Calculated properties

Fe13Ge3 [Pm-3m, cubic], (001) in-plane biaxial strain of +1.5%, no out-of-plane cell relaxation; PBEsol+DMFT; maximum PM-phase persistent d-shell moment 2.332 μB; largest equal-time local magnetic moment of any d shell 2.588 μB
Ni6Mn [R-3m, rhombohedral]; MACE-MPA-0 (machine-learned potential); formation enthalpy 0.0 eV/atom
Ru2RhSc3Ge3 [Amm2, orthorhombic]; DFT (r2SCAN); V/N 16 Å³/atom
Sn3Ge2Si3 [P3m1, trigonal], under an applied pressure of 3 GPa; DFT (r2SCAN); V/N 25 Å³/atom